{"formula": "Fe2PdCo3", "sg": "No. 156", "xc": "revPBE", "magnetization M [μB/atom]": 1.8}
{"formula": "V2STe3", "sg": "P-3m1", "case": "on the lattice of Mo2STe3", "xc": "DFT-PBEsol", "magnetization M [μB/atom]": 0.2}
{"formula": "MoZrHf2O8", "sg": "No. 25", "xc": "DFT-PBEsol", "magnetization M [μB/atom]": 0.2}
{"formula": "CoPtPdMn", "sg": "Pmmm", "case": "-1.6% uniaxial strain along [010]", "xc": "DFT-PBE", "magnetization M [μB/atom]": 0.0}
{"formula": "L12 FeNi3", "xc": "BLYP", "magnetization M [μB/atom]": 1.2, "lab value": "saturation moment per atom = 1.2 μB (Cu3Au type, ordered, approximate)"}
{"formula": "Fe2BiTiO6", "sg": "No. 146", "xc": "DFT-PBE", "magnetization M [μB/atom]": 0.0}
{"formula": "FeB", "sg": "No. 62", "xc": "DFT-PBE", "magnetization M [μB/atom]": 0.6, "lab value": "saturation moment per atom = 0.56 μB (FeB type, bulk magnetic measurements)"}
{"formula": "CeTe3", "case": "2D form, +2% biaxial strain in its plane", "xc": "DFT-PBE", "magnetization M [μB/atom]": 0.2}